First-principles data

Ti4Ir intermetallic [I4/m, no. 87] was studied in GGA-PBEsol, where its formation energy equals -0.4 eV/atom.

PdAuNiSn2 intermetallic [P3m1, no. 156] was studied in PET-OMat-S (machine-learned potential), where its bulk modulus equals 101 GPa.

Ba2SbSnAs [P21/m, no. 11] was studied in SevenNet-0 (machine-learned potential), where its elastic Debye temperature equals 120.4 K.

Within v2-sregTM, cobalt platinum nickel silicide (CoPtNiSi3) [R3m, no. 160] is found to have a density of states within about 0.4 eV of the Fermi level of 0.480 states/eV per atom.

Within HSE06, AgGaS2 (silver gallium disulfide) [P-4m2, no. 115] is found to have a density of 4.626 g/cm³, a mean distance to the nearest neighbour of 2.368 Å, a lattice constant a of 3.755 Å, a lattice constant c of 6.152 Å and a mean distance from S to its 4 nearest neighbours of 2.432 Å. Experimentally, AgGaS2 (I-42d) has a density of 4.702 g/cm³ (298 K).

MgCoNiIn intermetallic [F-43m, no. 216] was studied in GGA-PBEsol, where its net magnetic moment equals 0.1 μB/atom.

aluminum gallium selenide (AlGaSe3) [Pmm2, no. 25] (1 + 1 superlattice) was studied in GGA-PBEsol, where its mean electron effective mass equals 0.16 m_e.

Within GGA-PBEsol, magnesium cadmium scandium oxide (MgCdSc4O2) [R-3m, no. 166] (1 + 1 superlattice) is found to have a theoretical band gap of 0.0 eV.

Within r²SCAN, InGaBiAs [P-4m2] (2 + 2 superlattice) is found to have a volume of 30 Å³/atom.

SrEu2Bi2 intermetallic [P-3m1, no. 164] was studied in PET-OMat-S (machine-learned potential), where its elastic constant C44 equals 16.05 GPa, its highest zone-centre vibration of the computed cell equals 94.36 cm⁻¹, its Poisson's ratio (Hill average) equals 0.297, its longitudinal speed of sound in a polycrystal equals 2.627 km/s, its transverse speed of sound in a polycrystal equals 1.411 km/s and its elastic Debye temperature equals 137.8 K.

Within HSE06, HfNb2N [P4/nmm] is found to have a theoretical band gap of 0.0 eV.

NbNiPt intermetallic [Pmmn, no. 59] (2 + 2 superlattice) was studied in LDA (VWN), where its density of states within about 0.4 eV of the Fermi level equals 0.698 states/eV per atom.

Within r2SCAN+SOC, Ta2Zn3Pt3 [Pmc21] (2 + 2 superlattice) is found to have a volume of 15 Å³/atom.

Within HSE06, MgZnPN3 [Cm, no. 8] (2 + 2 superlattice) is found to have a mean electron effective mass of 0.39 m_e.

Y3AsTe2 [P-3m1] was studied in r²SCAN, where its volume equals 28 Å³/atom.

ZrNiAuSi2 [I-4m2] was studied in rSCAN (remark: doubtful: it includes the strain energy of another functional's geometry), where its formation energy equals -0.5 eV/atom.